monoclinic C4H12AgN2O6 (No. 15)
functional: r²SCAN+D3(BJ)
E_f: -0.63 eV atom⁻¹